| Formula | Symmetry | Functional | Compression modulus [GPa] | measured |
|---|---|---|---|---|
| AgRa6S5 | No. 63 | r2SCAN+rVV10 | 37 | - |
| ScGe | No. 194 | r2SCAN | 81 | - |
| Ga4PtCsSi2 | No. 123 | r2SCAN | 39 | - |
| Mg5Pb5Ag8Li2S20 | No. 82 | r2SCAN+rVV10 | 52 | - |
| AgHf16C12S8 | No. 160 | r2SCAN | 91 | - |
| GaMg2PN4 | No. 31 | r2SCAN+rVV10 | 173 | - |
| Mg2Ti3N2 | R-3m | r2SCAN | 108 | - |
| Mg2Li2SbAs | No. 122 | r2SCAN+rVV10 | 46 | - |
| Fe6VSi6 | No. 71 | r2SCAN | 162 | - |
| rutile-type SiO2 | - | r2SCAN | 310 | bulk modulus = 305 GPa (stishovite, adiabatic) |
| Pt3Th | No. 166 | r2SCAN | 196 | - |
| SnHgCu2Te4 | No. 33 | r2SCAN+rVV10 | 29 | - |